When atomic H adsorbed on Al/Rh-terminated RhAl(110) precovered with 3.0 CH2CHCH2 per nm² (1.01 nm² cell) is calculated with rev-vdW-DF2, the minimum adsorbate–surface H–Rh distance is 1.88 Å and the minimum adsorbate–surface H–Al distance is 1.96 Å.
When adsorbed cyclo-CH(CH3)CH2CH2CH2CH2 on the (100) surface of rhodium is calculated with rev-vdW-DF2, the minimum adsorbate–surface H–Rh distance is 2.01 Å, the longest C-C bond length in the adsorbate is 1.55 Å and the d_C–H of the adsorbed species is 1.14 Å.